2H-WTe2, nanosheet, 1-layer-thick film; rev-vdW-DF2; ionization energy: 4.87 eV
lonsdaleite (C) [P63/mmc], (0001) surface, 10.4 Å film, hydrogen-capped; LAK; ionization energy: 3.36 eV